Calculated properties

* Mg-substituted polar orthorhombic ZrO2 with Mg on 6.25% of cation sites and 3.12% of the O sites vacant to compensate it, (001) film, εxx = εyy = 0%, single SQS cell (Zr30Mg2O62), lowest unconstrained switching pathway found, 32 f.u. switched: HSE06 on r2SCAN+rVV10 geometries (remark: not checked against measurements; the polar phase is strongly distorted; its saddle is one of uniform reversal) activation barrier for ferroelectric switching 12.7 meV per formula unit
* zircon-type HfSiO4, complex formed by substitutional titanium on the hafnium site and an oxygen vacancy, charge +2, atom: O with 2 Si at 1.65 to 1.76 Å and 1 Hf at 2.29 Å, 4.2 Å from the defect: r2SCAN ΔSCF (remark: such values missed their lab check) O 1s core-level shift relative to the perfect crystal 1.74 eV, O 1s initial-state CLS vs. defect-free bulk 1.55 eV, final-state term of the O 1s CLS (referenced to the defect-free bulk) 0.19 eV
* dimerized Si(100) (2×1) with a single Br chemisorbed on every dimer atom, one impact of a neutral 50 eV Ar atom, incident at 75° from the normal, on a line that passes 1.18 Å from Br 2.1 Å above the top and 0.66 Å from Br 2.1 Å above the top, slab at 0 K: r2SCAN molecular dynamics (remark: not checked against measurements; one trajectory, not a mean) kinetic energy of the scattered Ar 45.95 eV, percentage of initial kinetic energy retained by the reflected argon 91.9 %, exit angle of the scattered Ar from the surface normal 75 deg, scattering angle of reflected Ar relative to the incident direction 35 deg
* Sn at the Rh(111)/3C-SiC(111) coincidence interface with Si-terminated SiC, areal solute density 1/0.75 nm⁻², commensurate 4:3 surface cells, θ = 30°, ε(SiC) = 0.7%, 0.7%: GGA-PBEsol (remark: not checked against measurements; an idealized interface, with no sites tried inside the SiC) lowest segregation energy, referenced to a substitutional site in bulk Rh (negative values favour segregation) -0.12 eV
* indium gallium oxide (amorphous, 1 In per 1 Ga), In atom (with a share of the trapped electrons; neighbours O at 2.06, 2.11 and 2.24 Å; nearest metal In at 2.79 Å; 4.55 Å from the defect) at interstitial H (charge -1; as a hydroxyl; nearest metals Ga at 2.3 Å, Ga at 2.6 Å, In at 2.6 Å, Ga at 2.7 Å and In at 2.7 Å): LAK ΔSCF on r2SCAN geometries (remark: not checked against measurements; a learned potential made the glass; metals trap two of the electrons, and in HSE06 such forms are almost never as stable as charge +1; includes a lasting rearrangement of the glass; without the cell's charged background, about 0.2 eV higher per unit of positive charge) ΔEB(In 3d) with respect to the pristine-film In average -0.10 eV
* interstitial La in amorphous Na2Si2O5, charge +3, Fermi level at the gap centre, ⟨lowest-energy site⟩ averaged over the simulation cells: DD-PBE0 on r2SCAN geometries (remark: not checked against measurements; a learned potential made the glass) formation energy with μ_La set to the energy of an isolated La atom -10.04 eV
* Si3H8* dissociation to SiH3SiH2* and SiH3* on the Si-terminated TaSi2(10-12) surface at a precoverage of 15.7 F nm⁻², 1.53 nm² surface supercell: RPBE//rev-vdW-DF2 (remark: the layer has a lower arrangement that the search missed; the surface itself rearranges; counts from the reactant's rearranged layer; the search may have missed a lower arrangement of the layer; may include a further rebuilding of the surface; no saddle, and the path may rise further) peak energy of the proposed reaction pathway with respect to the gaseous reactant 2.74 eV
* cubic Co (space group Fm-3m), C-N interstitial pair, supercell: 108 sites, separation: 2.65 Å, shared host neighbors: 2, Co neighbors: 6 for C, 6 for N: r2SCAN meta-GGA relaxation volume difference ΔΩ_rel (pair minus sum of isolated defects) -0.3 Å3, maximum host-atom displacement 0.14 angstrom, Bader charge on C -0.93 e, d_min(C-Co) 1.84 angstrom, Bader charge on N -1.17 e, d_min(N-Co) 1.84 angstrom
* TiN (space group Fm-3m), ordered alloy with carbon at a site fraction x = 1/8 on the nitrogen sublattice, neutral Ti8N7C cell of symmetry Fm-3m: r2SCAN meta-GGA (remark: good to about 1 Å³) (V_alloy − V_host) per C atom 1.3 Å3
* hexagonal V2AlC (space group P63/mmc), interstitial titanium (Ti_{i}) diffusion: PBEsol on r2SCAN geometries (remark: not checked against measurements) migration barrier within the (001) plane 1.17 eV, Em (3D), upper bound 3.99 eV, dissolution energy of Ti at the rate-limiting saddle point (reference: bulk titanium) 4.89 eV, relative energy of the true interstitial configuration, referenced to the most stable configuration with the atom on a host site 0.67 eV, Em for the direct interstitial mechanism, solute never residing on a host site 0.71 eV
* cubic La2O3 (space group Ia-3), interstitial P: r2SCAN with HSE06 band edges (remark: a lower state may be missing; such peaks were too low in GaN) photoluminescence peak energy for radiative recombination of a valence-band hole with the defect in charge state -1 1.41 eV
* H loss from adsorbed AlH(CH3)2 to give Al(CH3)2* and H* on the Al/Ni termination of NiAl(110) after preadsorption of 7.5 CH3/nm², 0.94 nm² surface supercell: rev-vdW-DF2 (remark: the layer has a lower arrangement that the search missed; counts from the reactant's rearranged layer; the top may be too high, as its layer is in a higher form than the reactant's) aluminum-hydrogen distance in the activated complex (bond being broken) 2.49 angstrom, absolute value of the transition-state imaginary frequency, frozen slab 465 cm^-1, transition-state net Bader charge of the adsorbate 0.18 e, zero-point vibrational energy correction to the forward reaction barrier -0.05 eV
* Mg at the Σ = 9 (114)[1-10] symmetric tilt grain boundary in fcc Rh, sitting substitutionally on Rh positions, solute excess counted as 0.82 solute atoms per nm²: PBEsol + Landauer transport (remark: the same calculation in r2SCAN missed its lab check on pure metals' clean boundaries; may not be converged) added area-specific resistance vs. the undoped boundary 0.051 fΩ m², ASR (area-specific resistance) 0.469 fΩ m², mean electron reflectivity 52.5 %, ballistic Landauer conductance per unit area 1.119 ×10¹⁵ S/m²
* thermal ALD of CuAl on Al/Cu-terminated η2-CuAl(001) (axes b < c < a) from [CuI]3, then AlCl3, then H2, doses: 10 Pa for 2 s then 100 Pa for 10 s then 100 Pa for 10 s, with 5 s purges: a mean-field microkinetic model on r2SCAN+rVV10//rev-vdW-DF2 (worse than guessing on published processes) (remark: this model missed its lab check; growth may be false or begin too cold, as the functionals may put it too far downhill; growth from the precursor alone may be false; saturation is unsure, as dense layers rebuild the surface; unlimited, CVD-like growth from an endless supply of gas, off the film's composition) net Al growth per cycle at 300 °C 0.00 atoms/nm², net Cu growth per cycle at 300 °C 2500 atoms/nm², net Al growth per cycle at 400 °C 0.00 atoms/nm², net Cu growth per cycle at 400 °C 42000 atoms/nm²
* gas-phase silylation WH2Cp2 + SiHCl3 → WH(SiCl3)Cp2 + H2: ωB97X-D3(BJ) activation entropy at 298 K and 1 bar relative to the separated reactants on the singlet surface -164.7 J/(mol K), change in zero-point energy on going from the free reactants to the singlet transition state -7.1 kJ mol⁻¹
* SiC (space group P63mc), wurtzite structure, in shear on (0001) along [1-100], other stresses relaxed: r2SCAN meta-GGA elastic strain energy per atom at a shear strain of 21% 220.3 meV per atom, elastic strain energy per atom at a shear strain of 24.5% 292.4 meV per atom, elastic strain energy per atom at a shear strain of 28% 371.0 meV per atom, elastic strain energy per atom at a shear strain of 31.5% 453.8 meV per atom, elastic strain energy per atom at a shear strain of 33.2% 495.5 meV per atom, elastic strain energy per atom at a shear strain of 35% 534.8 meV per atom
* hydroxylated α-Al2O3(0001), with 15.3 bridging OH per nm², reaction O-H* + SiMe3(OEt) → O-SiMe3* + EtOH (first ligand exchange), 1.37 nm² cell: r2SCAN+rVV10 (remark: this method missed its lab check on barriers; the path ends above the lowest product, and the step's own rise may be far lower) overall reaction barrier, maximum energy rise from any state to a subsequent state, including product desorption 2.41 eV
* unsaturated Si bond on an Si atom bonded to one Ge, one O and one Si near the interface of HfO2/SiO2 on Si0.5Ge0.5(001) with the in-plane lattice constant of Si, 0.7 Å into the Si0.5Ge0.5 from interface 1, the upper (001) face of Si0.5Ge0.5 against SiO2, total charge 0, reaction: Si• + NH3 → Si-NH2 + H: r2SCAN + harmonic transition-state theory (remark: one path at one site in one model; the released atom ends up bonded, not free; only H's modes are counted; no tunnelling; not checked against measurements) kH/kD for the forward reaction at 125 °C 8.4, kH/kD for the forward reaction at 400 °C 3.3, reverse H/D kinetic isotope effect at 125 °C 3.7, reverse H/D kinetic isotope effect at 400 °C 2.2
* the reactant complex of the gas-phase ligand exchange MoO2Br2 + Ga(CH3)3 → MoO2(CH3)Br + Ga(CH3)2Br, singlet: ωB97X-D3(BJ) distance between the Ga and Br atoms that become bonded in the reaction 4.87 angstrom, MBO of the Ga–Br bond that forms in the reaction 0.00
* a-Ga2O3, Ga atom (with a share of the trapped electrons; neighbours O at 1.91, 1.93 and 2.02 Å; nearest metal Ga at 2.40 Å; 1.63 Å from the defect) at an O vacancy holding one H (charge -1; as H on metal; the missing O was bonded to 3 Ga; nearest metals Ga at 1.6 Å, Ga at 1.9 Å, Ga at 2.1 Å, Ga at 3.2 Å and Ga at 3.4 Å): LAK ΔSCF on r2SCAN geometries (remark: not checked against measurements; a learned potential made the glass; metals trap two of the electrons; without the cell's charged background, about 0.2 eV higher per unit of positive charge) ΔEB(Ga 2p) with respect to the pristine-film Ga average -0.39 eV
* Sb at the Mo(110)/TiN(111) coincidence interface with Ti-terminated TiN, substituting at the Mo site of greatest compression, areal density one solute per 0.98 nm², 14:13 cell matching, rotation angle 0.8°, TiN in-plane strains of 0.2% and -2.7%: r2SCAN meta-GGA (remark: not checked against measurements; an idealized interface, with no sites tried inside the TiN) E_seg relative to a substitutional site in bulk Mo (negative if bound) 0.04 eV
* gallium zinc oxide (amorphous, 1 Ga per 2 Zn), Ga atom (bonded to 4 O; 3.92 Å from the defect) at an O vacancy with one H 2.6 Å away (charge -1; as H on metal; the missing O was bonded to 4 Zn; the metals nearest to the vacant site are Zn at 1.5 Å, Zn at 1.6 Å, Zn at 1.8 Å, Zn at 2.1 Å and Zn at 3.5 Å): r2SCAN meta-GGA (remark: such values missed their lab check; a learned potential made the glass; metals trap two of the electrons, and in HSE06 such forms are almost never as stable as charge +1; the sign means little, as η is near 1) ⁷¹Ga QCC (C_Q) 13.0 MHz, ηQ 0.91
* cubic Al3Sc (space group Pm-3m), interstitial sulfur (S_{i}) diffusion, P_S2 = 1 bar, hypothetical dilute solution with compound formation suppressed: r2SCAN+rVV10 + harmonic transition-state theory on rescaled r2SCAN geometries and vibrations (remark: not checked against measurements) base-10 logarithm of the permeability in atoms per meter per second at 400 °C 1.0
* amorphous In-Ga-Zn oxide (In:Ga:Zn = 2:3:1), metal atom (of those within 4 Å) whose 1s level changes most at an O vacancy (charge +2): HSE06 ΔSCF on r2SCAN geometries (remark: not checked against measurements; a learned potential made the glass; without the cell's charged background, about 0.2 eV higher per unit of positive charge; some sites include a lasting rearrangement of the glass) mean Ga 2p core-level binding-energy shift over 18 Ga sites (relative to the Ga mean in the defect-free film) 0.40 eV, Ga 2p CLS (min. of 18 Ga sites, site BE minus average Ga BE in the defect-free film) -0.44 eV, highest gallium 2p binding-energy shift among the 18 sites occupied by gallium, with that element's mean in the defect-free film taken as zero 1.19 eV, mean In 3d core-level binding-energy shift over 14 In sites (relative to the In mean in the defect-free film) 0.56 eV, In 3d CLS (min. of 14 In sites, site BE minus average In BE in the defect-free film) -0.26 eV, highest indium 3d binding-energy shift among the 14 sites occupied by indium, with that element's mean in the defect-free film taken as zero 1.18 eV
* reaction Ru(C6H6)(chd)* + O* → Ru(cyclo[CH2CHCHCHCHCH])(C6H6)* + OH* on Ru(10-15) precovered with 5.9 O per nm², 1.69 nm² cell, chd: 1,3-cyclohexadiene: rev-vdW-DF2 (remark: the barrier may be far too high, as the path may not begin at the reactant's lowest pose; the layer rearranges into a higher form than its reference, and a lower one may exist; the search may have missed a lower arrangement of the layer) carbon-hydrogen distance in the activated complex (bond being broken) 1.40 angstrom, dTS(H-O), forming bond 1.21 angstrom, absolute value of the transition-state imaginary frequency, frozen slab 1213 cm^-1, transition-state net Bader charge of the adsorbate -0.72 e, zero-point vibrational energy correction to the forward reaction barrier -0.16 eV
* cleavage of the Si–O bond of Si(OH)3-OH by F⁻ in water, associative pathway, 2 additional explicit waters, etchant concentration 1 mol/L: r2SCAN-D4/SMD//B3LYP-D4 (remark: this method missed its lab check) maximum Gibbs energy rise from the reactants or any minimum to a later transition state at 25 °C 61.5 kJ mol⁻¹, log10(k_Eyring/s⁻¹) per bond at 25 °C with 1 mol/L etchant 2.0
* gallium zinc oxide (amorphous, 1 Ga per 5 Zn), Zn atom (with a share of the trapped electrons; neighbours O at 1.96, 1.97 and 2.04 Å; nearest metal Zn at 2.51 Å; 1.63 Å from the defect) at an O vacancy (charge 0; the missing O was bonded to 1 Ga and 3 Zn; nearest metals Zn at 1.5 Å, Zn at 1.6 Å, Zn at 1.6 Å, Ga at 2.6 Å and Zn at 3.2 Å): HSE06 ΔSCF on r2SCAN geometries (remark: not checked against measurements; a learned potential made the glass) ΔEB(Zn 2p) with respect to the pristine-film Zn average -0.37 eV
* the gas-phase dissociation NbO(OH)(OiPr)2⁺ → Nb(OH)(OiPr)2⁺ + O: ωB97M-V//ωB97X-D3(BJ) (remark: not checked against measurements) 0 K dissociation energy 4.00 eV
* reaction Zr(cyclo[C(CH2)CHCHCHCH])(MeCp)* → Zr(MeCp)* + cyclo[C(CH2)CHCHCHCH]* on Si-terminated ZrSi2(021) (axes c < a < b): r2SCAN+rVV10//rev-vdW-DF2 (remark: the same calculation in rev-vdW-DF2 missed its lab check; a lower path, on which other bonds change too, may exist; only an estimate, as no saddle converged) activation energy from the adsorbed reactant 1.78 eV
* bilayer of α-In2Se3-type Al2Te3 (fourfold side down) in AbBcA BcCaB stacking, stacking sequence read from the bottom up, capital letters denote anions: HSE06 on r2SCAN+rVV10 geometries (remark: not checked against measurements; rough, as the gap is nearly or fully closed) valence band maximum at 0.26 of the way from Γ to M relative to the upper vacuum level -6.032 eV, layer 1 contribution to the VBM (layers counted from the bottom) 0.00 %, layer 2 contribution to the VBM (layers counted from the bottom) 100 %, CBM energy vs. the upper vacuum level (at 0.96 of Γ→M) -5.958 eV, wavefunction weight on layer 1 from the bottom at the conduction band edge Ec 97 %, wavefunction weight on layer 2 from the bottom at the conduction band edge Ec 3 %
* CuInP2S6-type monolayer of AgBiP2Se6 at the transition state of uniform reversal with its dipole opposite to the polar form's, polar form with dipole up, applied vertical field D/ε0, positive upward, atoms fixed: GGA-PBEsol (remark: not checked against measurements) energy relative to its polar form at -2 V/nm 34.00 meV per 10-atom cell, energy relative to its polar form at -1 V/nm 38.22 meV per 10-atom cell, energy relative to its polar form at -0.4 V/nm 40.69 meV per 10-atom cell, energy relative to its polar form at 0 V/nm 42.31 meV per 10-atom cell, energy relative to its polar form at 0.4 V/nm 43.90 meV per 10-atom cell, energy relative to its polar form at 1 V/nm 46.25 meV per 10-atom cell
* rhombohedral LaAlO3 (space group R-3c), substitutional nickel on the aluminum site, lowest formation energy configuration for each q: HSE06 hybrid DFT (remark: rough, as the host's stress is far from linear; the supercell may bias an open shell's anisotropy; not checked against measurements) ΔE^f (q = 0, hydrostatic, ΔV/V0 = -1.5%) 41 meV, ΔE^f (q = 0, hydrostatic, ΔV/V0 = +1.5%) -41 meV, strain-induced shift in formation energy under +2% in-plane biaxial strain on (001), charge state q = 0 -122 meV, E_form(ε = -1%) − E_form(ε = 0), uniaxial σ ∥ [100], q = 0, lowest-energy orientation -26 meV, E_form(ε = +1%) − E_form(ε = 0), uniaxial σ ∥ [100], q = 0, lowest-energy orientation -34 meV